Calculated properties

Calculations on a neutral interstitial hydrogen atom in monoclinic ordered Hf0.5Ti0.5O2 [Pc] (24-atom cell) with r²SCAN yield a net spin moment of the cell of 1 μB and a largest spin moment on one atom of 0.489 μB. With r²SCAN, we obtain for a neutral vacant arsenic site (site 1 of 6) in trigonal Al1 As3 In2 [P3m1] (48-atom cell) (remark: doubtful) a net spin moment of the cell of 0.956 μB.